Simulation summary

Q: What does DFT (PBE) give for a (110)-oriented surface of half-Heusler MnNiAs (6.0 Å thick layer)?
A: The net magnetization is 1.33 Bohr magnetons per atom.